Calculated properties

Compound & Case & Theory & Remark & Segregation energy from the ninth atomic layer to the fourth atomic layer (under a dimer row) (negative if favourable) [eV] & Segregation energy from the ninth atomic layer to the sixth atomic layer (negative if favourable) [eV] \\
\hline
otherwise bare Si(001)-2×1 surface with a full top layer of Sb atoms & neutral S atom on Si's site, 2.36 nm² surface cell & rev-vdW-DF2//r²SCAN+rVV10 & r2SCAN+rVV10 missed its lab check; may include the trapping of the dopant's carrier & 0.08 & -0.02 \\